DFT results

[HSE06 on r²SCAN geometries] amorphous In-Ga-Zn-O (In:Ga:Zn = 3:1:2), In atom (bonded to 5 O; 3.89 Å from the defect) at an O vacancy (charge 0; the missing O was bonded to 1 In, 2 Ga and 1 Zn; nearest metals In at 1.7 Å, Ga at 2.0 Å, Zn at 2.1 Å, Ga at 2.2 Å and In at 3.7 Å) (remark: such values missed their lab check, which had only other elements; a learned potential made the glass; it may ionize in a larger cell): quadrupole coupling C_Q of ¹¹⁵In = 98 MHz
[DFT-r2SCAN] amorphous In-Ga-Zn-O (In:Ga:Zn = 2:2:1), In atom (bonded to 7 O; to 6 O without the defect; 2.75 Å from the defect) at interstitial H (charge +1; as a hydroxyl; nearest metals In at 2.5 Å, In at 2.7 Å, In at 2.7 Å, In at 2.7 Å and Zn at 2.7 Å) (remark: such values missed their lab check, which had only other elements; a learned potential made the glass; includes a lasting rearrangement of the glass; the sign means little, as η is near 1): quadrupole coupling C_Q of ¹¹⁵In = 115 MHz, field-gradient asymmetry η = 0.95
[HSE06 on r²SCAN geometries] amorphous InGaZnO4 cooled from the melt at 270 K/ps, In atom (with a share of the trapped electrons; neighbours O at 2.16, 2.18, 2.18 and 2.25 Å; nearest metal In at 2.89 Å; 2.48 Å from the defect) at an O vacancy holding one H (charge -1; as H on metal; the missing O was bonded to 1 In and 2 Ga; nearest metals Ga at 1.7 Å, Ga at 1.8 Å, In at 2.5 Å, Ga at 3.4 Å and Zn at 3.4 Å) (remark: such values missed their lab check, which had only other elements; a learned potential made the glass; metals trap two of the electrons, and in HSE06 such forms are almost never as stable as charge +1; includes a lasting rearrangement of the glass): quadrupole coupling C_Q of ¹¹⁵In = -166 MHz, field-gradient asymmetry η = 0.74
[DFT-r2SCAN] amorphous In-Ga-Zn-O (In:Ga:Zn = 5:1:3), In atom (bonded to 5 O at 2.05 to 2.27 Å), defect-free, melt-quenched sample 1 (remark: such values missed their lab check, which had only other elements; a learned potential made the glass): quadrupole coupling C_Q of ¹¹⁵In = -330 MHz, field-gradient asymmetry η = 0.52